r2SCAN gives Fe₂ZrScGe₂C (#8) a 3d-projected local density of states at the Fermi level per eV per scandium atom of 0.47, a 4d-projected local density of states at the Fermi level per eV per zirconium atom of 0.58, a 3d-projected local density of states at the Fermi level per eV per iron atom of 0.42, a 4s-projected local density of states at the Fermi level per eV per germanium atom of 0.008, a 4p-projected local density of states at the Fermi level per eV per germanium atom of 0.12 and a 2p-projected local density of states at the Fermi level per eV per carbon atom of 0.12.

r2SCAN gives Sr3In3Sn8 (Immm) an imaginary part of the interband dielectric function at 3 eV of 14 and an imaginary part of the interband dielectric function at 5 eV of 3.8.

r2SCAN gives InZn₂MgAc (#119) a calculated E_gap with SO coupling of 0.00 eV.

r2SCAN with spin–orbit coupling gives InBiS₃ (#40) a magnitude of the valence-band spin splitting of 17 meV, a magnitude of the conduction-band spin splitting of 7 meV and a spin-splitting coefficient α for conduction electrons of 0.32 eV Å.